Computed values

Ta2V3W (R-3m), neutral V-on-W antisite, 24-atom cell / PBEsol / mean density of states in a window of roughly ±0.4 eV centred on E<sub>F</sub> 0.950 states/eV per atom
orthorhombic Ga<sub>2</sub>BN<sub>2</sub>P(100) surface (Imm2), 4.8 Å film / r2SCAN+rVV10 / conduction band minimum below the vacuum level 4.44 eV
body-centered cubic Ta(311) surface, 4.5 Å film / HSE06 / mean density of states in a window of roughly ±0.2 eV centred on E<sub>F</sub> 0.747 states/eV per atom
monoclinic RbCuTe<sub>3</sub> (C2/c), cadmium on the copper site (Cd<sub>Cu</sub>), 1 in 6 / HSE06 (remark: doubtful: it includes the strain energy of another functional's geometry) / ΔE<sub>sub</sub> -0.41 eV
hexagonal Nb<sub>4</sub>InC<sub>2</sub>Bi(11-20) surface (P-6m2), 6.5 Å film / r2SCAN / mean density of states in a window of roughly ±0.2 eV centred on E<sub>F</sub> 0.619 states/eV per atom
AgAlS2 (Pna21), Se substituting for S (site 2 of 2), 1 in 16 / SevenNet-0 (machine-learned potential) / ΔE<sub>sub</sub> 0.29 eV
tetragonal CdSn<sub>4</sub>Te<sub>5</sub> (I4) / HISS / theoretical band gap E<sub>g</sub> 0.00 eV
wurtz-stannite Cu<sub>2</sub>HgSiS<sub>4</sub>, vanadium on the copper site, 1 in 8 / r2SCAN / theoretical HOMO-LUMO gap 0.000 eV